As measured, unstrained BiFeO3 (R3c) has an ordered moment of 3.8 μB (for Fe, approximate). Within PBEsol0, rhombohedral BiFeO3 (space group R3c) (-3% biaxial strain in the (0001) plane) is found to have a calculated smallest direct gap of 4.381 eV, a largest spin moment on one atom of 4.014 μB, an energy relative to the unstrained cell of 24.71 meV/atom and a mean in-plane stress, positive in tension of -11.25 GPa.
cubic LiMgHgBi (space group F-43m) was studied in WC, where its volume equals 21.7 Å³/atom.
monoclinic BaSrAg2S2Se (space group Cm) (at 1 GPa) was studied in HSE12, where its calculated band gap equals 2.20 eV.
trigonal MgCd2SSe2 (space group P3m1) was studied in B3LYP, where its calculated smallest direct gap equals 1.963 eV.
Within r2SCAN, tetragonal NbPtAl2 (space group P4/mmm) is found to have a lattice constant a of 2.918 Å, a lattice constant c of 7.298 Å, a density of 9.141 g/cm³, a mean distance to the nearest neighbour of 2.699 Å, a shortest distance from Nb to its first shell of neighbours of 2.874 Å and a longest distance from Nb to its first shell of neighbours of 2.918 Å.
tetragonal Ti2InGa (space group P4/mmm) was studied in HSEsol, where its calculated band gap equals 0.00 eV.
Within PET-OMat-S (machine-learned potential), trigonal La2Pt2SbP (space group P3m1) is found to have a bulk modulus of 93 GPa.
tetragonal SrAl2Te4 (space group I422) (biaxially strained by -2.25% in the (001) plane) was studied in WC, where its energy relative to the unstrained cell equals 6.072 meV/atom and its mean in-plane stress, positive in tension equals -1.411 GPa.
Within PBEsol, cubic MgTiNi4 (space group F-43m) is found to have a phonon-limited resistivity at 300 K of 33.2 μΩ cm.
Within r2SCAN, PdCuZn2 (space group P4/mmm) is found to have a density of states within about 0.2 eV of the Fermi level of 0.327 states/eV per atom and a mean Fermi velocity of 9.272 10⁵ m/s.
InGaTe2 (space group P4/mmm) (at 3 GPa) was studied in r2SCAN, where its change in volume equals -5.446 %.
Within SG4, trigonal Cu2NbAs2 (space group P-3m1) (remark: without LO-TO splitting) is found to have a top optical phonon of 243 cm-1.
ScCu2Al3 (space group P6/mmm) was studied in HSE06, where its density of states within about 0.2 eV of the Fermi level equals 0.232 states/eV per atom, its shear modulus (Hill average) equals 77.56 GPa, its Young's modulus (Hill average) equals 186.6 GPa, its elastic constant C11 equals 195.4 GPa, its elastic constant C12 equals 46.42 GPa and its elastic constant C13 equals 59.35 GPa.
Within HSE06+D3, trigonal HfRuI6 (space group P-31m) (biaxially strained by +0.75% in the (0001) plane) is found to have a lattice constant a of 7.412 Å, a lattice constant c of 6.464 Å, a density of 5.620 g/cm³, a mean distance to the nearest neighbour of 2.727 Å, a shortest distance from Ru to its first shell of neighbours of 2.714 Å and a longest distance from Ru to its first shell of neighbours of 2.714 Å.
Within PBEsol+SOC, L11 CuNi (space group R-3m) is found to have a density of states within about 0.2 eV of the Fermi level of 0.910 states/eV per atom and a largest spin moment on one atom of 0.001 μB.
Mg2Sn2P3As (space group C2) (+1.5% biaxial strain in the (001) plane) was studied in PET-MAD-S 1.6 (machine-learned potential), where its volume equals 26.2 Å³/atom.
Within MACE-MPA-0 (machine-learned potential), tetragonal Au3AgZn2 (space group P4/mmm) is found to have a shear modulus (Hill average) of 16.23 GPa, a Young's modulus (Hill average) of 46.35 GPa, an elastic constant C11 of 110.9 GPa, an elastic constant C12 of 103.2 GPa, an elastic constant C13 of 105.0 GPa and an elastic constant C33 of 110.0 GPa.
V2IrC (space group R3m) was studied in SOGGA, where its energy of formation equals -0.58 eV/atom.
Within r2SCAN+D3(BJ), trigonal SnPt2Se6 (space group P-3m1) (biaxially strained by +0.5% in the (0001) plane) is found to have a lowest optical phonon at the zone centre (negative if imaginary) of 21.61 cm⁻¹.
ScInN2 (space group Cm) was studied in HSE06, where its calculated smallest direct gap equals 2.550 eV.
Within PBEsol, trigonal ScPd2Zn2 (space group P-3m1) is found to have a lowest optical phonon at the zone centre (negative if imaginary) of 90.85 cm⁻¹.
cubic NaRa2O6Cl (space group Fm-3m) was studied in r2SCAN, where its energy of formation equals -1.31 eV/atom.
tetragonal NaAg4Br5 (space group I4/mmm) was studied in HSE06, where its calculated band gap equals 2.24 eV.
MgAuZn (space group Pm) was studied in AM05 (remark: doubtful: it includes the strain energy of another functional's geometry), where its energy of formation equals -0.31 eV/atom.